DFT results

Compound; Symmetry; Functional; Magnetic moment per atom [Bohr magnetons per atom]
V3As2; P4/m; PBE; 0.16